Simulation summary

r2SCAN+rVV10 gives Pt on Ga's site in zinc-blende GaSb in F-43m a distance from the Pt atom to its nearest neighbour, Sb (charge 0) of 2.56 Å, a displacement of the Pt atom from the lattice site (charge 0) of 0.10 Å, a distance from the Pt atom to its nearest neighbour, Sb (charge -1) of 2.55 Å, a displacement of the Pt atom from the lattice site (charge -1) of 0.05 Å, a distance from the Pt atom to its nearest neighbour, Sb (charge -2) of 2.54 Å and a displacement of the Pt atom from the lattice site (charge -2) of 0.04 Å.